1. bare CoSi2(111) slab with a Si-Co-Si top trilayer, reaction Hf(NMe2)4 → C8H23HfN4* + H* (by C-H scission; Hf(NMe2)4 = tetrakis(dimethylamido)hafnium) at a full inhibitor layer of butanethiol (bound by BuSH → C4H9S* + H*; 3.6 per nm²), less one molecule per cell,, surface cell area 1.10 nm²: rev-vdW-DF2//r2SCAN+rVV10 (remark: not checked against measurements; other bonds change too) reaction energy with the products still adsorbed, referenced to the separated reactants -0.11 eV
2. Cu(111) (clean surface), reaction Ta(NMe2)5 → C10H29N5Ta* + H* (by C-H scission; Ta(NMe2)5 = pentakis(dimethylamido)tantalum) at a full inhibitor layer of aniline (bound by aniline → C6H6N* + ½ H2; 5.4 per nm²), less one molecule per cell,, 10 Pa gas pressure, 1.48 nm² cell: transition-state theory on rev-vdW-DF2//r2SCAN+rVV10 (remark: not checked against measurements; from a constrained structure, not a true saddle; with estimated vibrations) log10 of the rate constant from the adsorbed state in s⁻¹ at 250 °C -21.0